First-principles data

PBEsol gives Mg2YAu (F-43m, #216) a density of states within about 0.4 eV of the Fermi level of 0.522 states/eV per atom.
r2SCAN predicts that a neutral vacant C site (Va_C) in Mo2C (dimolybdenum carbide) (Pnnm, #58) (24-atom simulation cell) (remark: doubtful: the average over energy may be far from the value at the Fermi level itself, and can even change the other way) has a density of states within about 0.4 eV of the Fermi level of 0.564 states/eV per atom.
PBEsol predicts that B substituting for N (site 2 of 4) in NbW4CN4 (P3m1) (1 in 16) has a density of states within about 0.4 eV of the Fermi level of 0.359 states/eV per atom.
PBEsol gives Sr2BeP2 (Cmc21, #36) a density of states within about 0.4 eV of the Fermi level of 0.103 states/eV per atom.